crystal & symmetry & theory & remark & M_tot (noncollinear) [μB per formula unit] \\
\hline
TbReCo & Imma & r2SCAN, by a search for non-collinear orders & 4f moments left out & 0.00 \\